Computed values

interstitial N inside the layer in free-standing monolayer ZrNCl (β) / HSE06 (remark: such sites, shapes and spins missed their lab check) / net magnetic moment from spin at q = +2 1 μ_B / net magnetic moment from spin at q = +1 0.0 μ_B / net magnetic moment from spin at q = 0 1 μ_B / net magnetic moment from spin at q = -1 0.0 μ_B
C dangling bond back-bonded to three Si atoms near the interface of SiO₂ on the polar faces of 4H-SiC (model 2), 0.9 Å into the 4H-SiC from its (000-1) carbon-face interface with SiO₂ (interface 2) / HSE06 (remark: one site in one model) / total spin moment in charge state -1 0.00 μ_B / minimum bond length at the C atom (C–Si bond), charge state -1 1.781 angstrom / IAO partial charge on C (charge state -1) -1.19 e
free-standing monolayer 1H-WS2 with one S vacancy in the upper face, in a periodic sheet of 80 atoms / r2SCAN+rVV10 / total spin moment M_s 0.00 μ_B / radius of the widest straight channel through the sheet (to the nuclei) 1.76 Å / largest displacement of an atom as the defect relaxes 0.13 Å
free-standing 1T-ZrS₂ monolayer with Mo at the Zr site / HSE06 (remark: such sites, shapes and spins missed their lab check) / net magnetic moment from spin at q = +2 0.0 μ_B / nearest-neighbor distance of the Mo atom (to S) in the +2 charge state 2.24 angstrom / Mo Bader charge, charge state +2 1.77 e / net magnetic moment from spin at q = +1 1 μ_B / nearest-neighbor distance of the Mo atom (to S) in the +1 charge state 2.20 angstrom / Mo Bader charge, charge state +1 1.69 e
V_O near the a-HfO₂/a-InGaZn₄O₇ interface, distance to interface 1 = 0.6 Å, in a-InGaZn₄O₇, nearest neighbors 1 × Ga, 1 × Hf, 1 × Zn / HSE06 (remark: one site in one model) / total spin moment in charge state +2 0.00 μ_B / shortest distance between neighbouring atoms across the vacancy, Ga-Zn, charge state +2 4.23 angstrom
a regular Si-Si bond with added NH near the interface of nitrided SiO2 on Si(001), 1.2 Å into the Si from interface 1 / HSE06 (remark: one site in one model) / total spin moment in charge state -2 0.00 μ_B
near-interface Si dangling bond with three Si back-bonds at HfO₂/Si(001), top interface HfO₂/Si(001), no. 1, 0.6 Å on the Si side / HSE06 (remark: one site in one model) / total spin moment in charge state -1 0.00 μ_B / shortest bond distance from the Si atom, to a neighboring Si, charge state -1 2.355 angstrom / IAO partial charge on Si (charge state -1) -0.35 e
substitutional Br on the S site in freestanding 2H-MoS₂ monolayer / HSE06 (remark: such sites, shapes and spins missed their lab check) / net magnetic moment from spin at q = -1 2 μ_B / nearest-neighbor distance of the Br atom (to Mo) in the -1 charge state 2.66 angstrom / Br Bader charge, charge state -1 -0.48 e
an adatom of H on free-standing monolayer GaS / HSE06 (remark: the same atoms are lower as another defect; such sites, shapes and spins missed their lab check) / net magnetic moment from spin at q = +1 0.0 μ_B / nearest-neighbor distance of the H atom (to S) in the +1 charge state 1.35 angstrom / vertical distance of H above the outermost atomic plane, charge +1 1.09 angstrom / H Bader charge, charge state +1 0.09 e / net magnetic moment from spin at q = 0 1 μ_B / nearest-neighbor distance of the H atom (to S) in the 0 charge state 1.38 angstrom
V_O near the a-HfO₂/a-InGa₃Zn₂O₈ interface, z = 6.3 Å into a-InGa₃Zn₂O₈ (z = 0 at interface 1), bonding neighbors: 2 Ga, 1 In / HSE06 (remark: one site in one model) / total spin moment in charge state +2 0.00 μ_B / shortest distance between neighbouring atoms across the vacancy, Ga-In, charge state +2 3.95 angstrom
substitutional C on the Te site in freestanding 2H-MoTe₂ monolayer / HSE06 (remark: such sites, shapes and spins missed their lab check) / net magnetic moment from spin at q = -1 1 μ_B / nearest-neighbor distance of the C atom (to Mo) in the -1 charge state 2.01 angstrom / C Bader charge, charge state -1 -1.05 e / net magnetic moment from spin at q = -2 0.0 μ_B / nearest-neighbor distance of the C atom (to Mo) in the -2 charge state 1.97 angstrom / C Bader charge, charge state -2 -1.08 e
O vacancy plus 2 extra H atoms near the interface between (001)-oriented bixbyite In₂O₃ and an amorphous Al₂O₃ overlayer, 5.2 Å into the a-Al₂O₃ from interface 1 / HSE06 (remark: one site in one model; the passivant doesn't stay bonded at the defect) / total spin moment in charge state +4 0.00 μ_B
Ge on Se's site in free-standing monolayer 1T-PtSe2 / HSE06 (remark: such sites, shapes and spins missed their lab check) / net magnetic moment from spin at q = +1 1 μ_B / nearest-neighbor distance of the Ge atom (to Pt) in the +1 charge state 2.35 angstrom / Ge Bader charge, charge state +1 0.89 e / net magnetic moment from spin at q = 0 0.0 μ_B / nearest-neighbor distance of the Ge atom (to Pt) in the 0 charge state 2.37 angstrom / Ge Bader charge, charge state 0 0.88 e
oxygen vacancy with 2 incorporated hydrogen atoms near the interface of amorphous Al₂O₃ on amorphous InGaZn₄O₇, 0.7 Å into the a-Al₂O₃ from interface 1 / HSE06 (remark: one site in one model; the passivant doesn't stay bonded at the defect) / total spin moment in charge state +3 1 μ_B / maximum Hirshfeld spin moment on a single atom (Zn), charge state +3 0.41 μ_B
V_O–F complex near the a-Al₂O₃/a-InGaZnO₄ interface, 2.5 Å into the a-InGaZnO₄ from interface 2 / HSE06 (remark: one site in one model) / total spin moment in charge state +1 0.00 μ_B / minimum bond length at the F atom (F–Ga bond), charge state +1 1.906 angstrom / IAO partial charge on F (charge state +1) -0.51 e
Sn on N's site in free-standing monolayer h-BN / HSE06 (remark: such sites, shapes and spins missed their lab check) / net magnetic moment from spin at q = -1 0.0 μ_B / nearest-neighbor distance of the Sn atom (to B) in the -1 charge state 2.25 angstrom / Sn Bader charge, charge state -1 0.13 e
oxygen vacancy with 2 incorporated fluorine atoms near the interface of amorphous SiO₂ on amorphous InGaZnO₄, 2.2 Å into the a-InGaZnO₄ from interface 2 / HSE06 (remark: one site in one model) / total spin moment in charge state 0 0.00 μ_B
Ge-doped puckered SnS monolayer, Ge on the Sn sublattice, free-standing / HSE06 (remark: such sites, shapes and spins missed their lab check) / net magnetic moment from spin at q = +2 0.0 μ_B / nearest-neighbor distance of the Ge atom (to S) in the +2 charge state 2.21 angstrom / Ge Bader charge, charge state +2 1.47 e / net magnetic moment from spin at q = +1 1 μ_B / nearest-neighbor distance of the Ge atom (to S) in the +1 charge state 2.25 angstrom / Ge Bader charge, charge state +1 1.11 e
O vacancy near the interface of orthorhombic Hf₀.₅Zr₀.₅O₂(100) on amorphous SiO₂, 0.4 Å into orthorhombic Hf₀.₅Zr₀.₅O₂ from interface 2, site bonded to 1 Hf + 1 Zr / HSE06 (remark: one site in one model) / total spin moment in charge state +1 1 μ_B / shortest distance between neighbouring atoms across the vacancy, Hf-Zr, charge state +1 3.44 angstrom / maximum Hirshfeld spin moment on a single atom (Zr), charge state +1 0.38 μ_B
an O vacancy near the interface of SiO2 on GaN(1-100), 1.4 Å into the amorphous SiO2 from interface 2, at a site bonded to 2 Si / HSE06 (remark: one site in one model) / total spin moment in charge state 0 0.00 μ_B / minimum silicon–silicon separation across the vacancy in the 0 charge state 2.48 angstrom
O on As's site with added H near the interface of Al2O3 on As-terminated In0.5Ga0.5As(001), 4.4 Å below the upper Al₂O₃/As-terminated In₀.₅Ga₀.₅As(001) interface (interface 1), in the In₀.₅Ga₀.₅As / HSE06 (remark: one site in one model; its depth differs with its charge) / total spin moment in charge state +2 0.00 μ_B
V_O near an interface of HfO₂/SiO₂/Si(110), in the a-HfO₂ film, 4.8 Å past its first interface with SiO₂ (interface 2 of the stack), site's bonded neighbours: 3 Hf / HSE06 (remark: one site in one model) / total spin moment in charge state +2 0.00 μ_B / minimum hafnium–hafnium separation across the vacancy in the +2 charge state 3.59 angstrom
O vacancy with added F near the interface of SiO2 on Si0.75Ge0.25(001) strained to Si, 1.8 Å into the a-SiO₂ from interface 1 / HSE06 (remark: one site in one model) / total spin moment in charge state -1 0.00 μ_B / minimum bond length at the F atom (F–Si bond), charge state -1 1.588 angstrom / IAO partial charge on F (charge state -1) -0.55 e
one H atom on free-standing pristine hexagonal bilayer SiO2, where it lands / HSE06-D3(BJ) on r2SCAN+rVV10 geometries / total spin moment M_s 1 μ_B / calculated gap between the highest occupied and lowest unoccupied states at Γ for a sheet supercell of 84 atoms 6.43 eV
H_i (intralayer) in free-standing monolayer 2H-WSe₂ / HSE06 (remark: such sites, shapes and spins missed their lab check) / net magnetic moment from spin at q = +1 0.0 μ_B / nearest-neighbor distance of the H atom (to W) in the +1 charge state 1.92 angstrom / H Bader charge, charge state +1 -0.39 e / net magnetic moment from spin at q = 0 1 μ_B / nearest-neighbor distance of the H atom (to W) in the 0 charge state 1.85 angstrom / H Bader charge, charge state 0 -0.33 e
interstitial hydrogen close to the interface between Al₂O₃ and GaN(0001), 5.1 Å from interface 2 toward the GaN bulk, N-polar GaN(000-1) in contact with Al₂O₃, +1 charge state bonded to 1 N, -1 charge state bonded to 3 Ga / HSE06 (remark: one site in one model) / total spin moment in charge state 0 1 μ_B / IAO partial charge on H (charge state 0) 0.05 e / maximum Hirshfeld spin moment on a single atom (H), charge state 0 0.35 μ_B
O vacancy with added H near the interface of amorphous Al2O3 on β-Ga2O3(-201), 1.1 Å into the β-Ga2O3 from interface 1 / HSE06 (remark: one site in one model; the passivant doesn't stay bonded at the defect; its depth differs with its charge) / total spin moment in charge state +3 0.00 μ_B / minimum bond length at the H atom (H–O bond), charge state +3 1.068 angstrom / IAO partial charge on H (charge state +3) 0.37 e
an O vacancy with added F near the interface of amorphous HfO2 on amorphous SiO2, 0.3 Å into the amorphous HfO2 from interface 1 / HSE06 (remark: one site in one model) / total spin moment in charge state -1 0.00 μ_B / minimum bond length at the F atom (F–Hf bond), charge state -1 2.088 angstrom / IAO partial charge on F (charge state -1) -0.48 e
an O vacancy with 2 Al in place of 2 Hf beside it near the interface of amorphous HfO2 on amorphous In3GaZn2O8, 0.1 Å into the amorphous HfO2 from interface 1 / HSE06 (remark: one site in one model) / total spin moment in charge state 0 0.00 μ_B
threefold-coordinated N with a dangling bond (bonded to three Ga) near Si₃N₄/GaN interfaces on polar GaN faces, 1.0 Å inside GaN from interface 2, Si₃N₄/GaN on the (000-1) N face / HSE06 (remark: one site in one model; the defect moves or rebonds away from this site) / total spin moment in charge state -1 0.00 μ_B / minimum bond length at the N atom (N–Si bond), charge state -1 1.862 angstrom / IAO partial charge on N (charge state -1) -0.89 e
O vacancy plus added NH near the interface between amorphous HfO₂ and the amorphous In₂O₃ beneath it, 0.6 Å into the a-In₂O₃ from interface 1 / HSE06 (remark: one site in one model; the passivant doesn't stay bonded at the defect) / total spin moment in charge state +3 1 μ_B / maximum Hirshfeld spin moment on a single atom (N), charge state +3 0.58 μ_B
interstitial H near the interface of HfO2/SiO2 on Si0.75Ge0.25(001) strained to Si, 1.6 Å into the amorphous SiO2 from interface 4, the lower (001) face of Si0.75Ge0.25 against SiO2, bonded to 1 O at charge +1, bonded to 1 Si at charge -1 / HSE06 (remark: one site in one model) / total spin moment in charge state +1 0.00 μ_B / minimum bond length at the H atom (H–O bond), charge state +1 0.976 angstrom / IAO partial charge on H (charge state +1) 0.44 e